Q: What does r2SCAN give for monoclinic CuAg3Zn2Si2S8 [#5]?
A: The calculated band gap is 2.0 eV.

Task: estimate the r2SCAN result for the (11-20) surface of MgHg3S3Se [R3m] (10.4 Å film).
Answer: mean distance to the nearest neighbour 2.496 Å, distance between the film's outermost nuclei 9.261 Å and shortest distance between two atoms 2.384 Å

Task: estimate the HSE06+D3(BJ) result for a neutral vanadium interstitial in trigonal NbVI6 [#162] (supercell size: 24 atoms, reference: pure elements) (remark: doubtful: it includes the strain energy of another functional's geometry).
Answer: defect formation energy -1.5 eV

Q: What does DD-r²SCANH give for the neutral V_Ba defect (site 2 of 2) in trigonal Ba3HfTi2O9 [#164] (calculated in a cell of 30 atoms) (remark: doubtful: a hybrid seldom loses a moment, so this one has probably kept a false state from its start)?
A: The calculated widest gap near the Fermi level is 3.189 eV, the calculated gap between filled and empty levels is 0.000 eV, the net spin moment of the cell is 0.000 μB and the largest spin moment on one atom is 0.182 μB.

Q: What does r2SCAN give for a neutral vanadium antisite on the molybdenum site (next to 8 Mo) in rhombohedral VMo6 [#166] (calculated in a cell of 28 atoms)?
A: The density of states within about 0.4 eV of the Fermi level is 0.521 states/eV per atom.

Q: What does PBEsol give for the neutral V_H defect in elpasolite K2LiAlH6 (calculated in a cell of 40 atoms)?
A: The net spin moment of the cell is 0.999 μB and the largest spin moment on one atom is 0.065 μB.

Q: What does r²SCAN+SOC give for a (10-10)-oriented hexagonal Hf2TiAl3 surface [#194] (9.2 Å thin film)?
A: The work function is 4.0 eV.

Task: estimate the HSE06 result for the neutral V_Ta defect (site 3 of 7) in monoclinic Ta7WC4 [#6] (supercell size: 24 atoms, reference: pure elements) (remark: doubtful: it includes the strain energy of another functional's geometry).
Answer: defect formation energy 5.8 eV

Q: What does PBEsol+D3(BJ) give for the In_Sn defect (site 3 of 3) in monoclinic AuCu7Sn8 [#10] (1 in every 16 substituted)?
A: The density of states within about 0.4 eV of the Fermi level is 0.330 states/eV per atom.

Task: estimate the PBEsol result for the Pd_Ti defect in A15 Ti3Ir (1 in every 24 substituted).
Answer: substitution energy -0.7 eV

Q: What does LDA give for a (101)-oriented tetragonal sodium aluminium hydride surface (13.5 Å thin film)?
A: The calculated band gap is 4.2 eV.

Task: estimate the PBEsol result for ZnIr2Sn2 [P-3m1].
Answer: energy of formation -0.2 eV per atom